Computed values

PBEsol run on Mg2SiTe4 (I-42m), antimony atom occupying a tellurium lattice site (Sb_Te), substitution level 1/20 finished: substitution energy = 1.6 eV
HSE06 run on YPd8Ga4 (C2/m), indium atom occupying a gallium lattice site (In_Ga), substitution level 1/8 finished: substitution energy = 0.7 eV
PBEsol run on 2H-ScCuO2 (P63/mmc), Ce substituting for Sc, 1 in 8 finished: net spin moment of the cell = 0.989 μB, largest spin moment on one atom = 0.683 μB
r²SCAN+D4 run on sylvanite (AuAgTe4), neutral silver-on-gold antisite (Ag_Au), 24 atoms per supercell, pure elements as reference (remark: doubtful: it includes the strain energy of another functional's geometry) finished: formation energy = 0.3 eV
r²SCAN run on In4Sn5 (010) (C2/m), 7.2 Å thick layer finished: work function = 4.1 eV
PBEsol run on SrRh2As2 (I4/mmm) finished: volume = 19 Å³ per atom
HSE06 run on orthorhombic calcium metastannate, sulfur atom occupying an oxygen lattice site (S_O) (next to 2 Ca and 2 Sn), substitution level 1/24 finished: substitution energy = 3.7 eV
r²SCAN run on HfTi4C5 (100) (I4/m), 10.3 Å thick layer finished: surface energy = 2.5 J/m²